At the B3LYP-D4/C-PCM with 12 explicit outer waters level, the aqueous [Fe(C2O4)(OH)(H2O)3]⁻ ion (octahedral, quintet, ligand bound by 2 carboxyl O; ligand, in any protonation state: oxalate) shows an average Fe–O(carboxyl) bond length of 2.163 Å, an average Fe–OH bond length of 2.014 Å, a ⟨r(Fe–OH2)⟩ of 2.234 Å, a number of hydrogen bonds donated to outer-sphere water molecules of 7 and a number of solute–outer water hydrogen bonds with the solute as acceptor of 7. According to BEEF-vdW on rev-vdW-DF2 geometries, an ordered monolayer of the thiol C6H6S (R-SH → RS* + ½ H2, R = phenyl) on clean TiC(100) surface (areal density 3.06 nm⁻², 2-molecule supercell) (remark: not checked against measurements) has an energy change per molecule on reaction of the gas with the uncoated surface (negative if energy is released) of -0.72 eV and a work function of the surface without the monolayer of 4.65 eV. At the r²SCAN+rVV10 level, layer-doped t-HfO2 (P42/nmc, La cation fraction 12.5%, adjacent cation planes parallel to the polar phase's ac plane filled in succession, charge compensated by vacancies on 3.12% of the O sublattice) (unstrained Hf28La4O62 supercell) (remark: not checked against measurements; the tetragonal cell is distorted, and is tetragonal only on average) shows an ε∞ (mean) of 4.71. At the RPBE//rev-vdW-DF2 level, the reaction Ni(tmeda)Cl2* → Ni(CH3N(CH3)CH2CHN(CH3)CH3)Cl2* + H* on Al/Ni-terminated NiAl(110) precovered with 21.9 Ni per nm² (1.64 nm² cell, tmeda: tetramethylethylenediamine) (remark: may include the slab's own magnetism; the barrier may be too low, as DFT didn't follow the whole path; may be bound too weakly, as this method favours another spin) shows a transition-state energy relative to the gas-phase reactant of 0.77 eV and a change in transition-state energy from the clean surface, with both energies relative to the gas of -1.78 eV.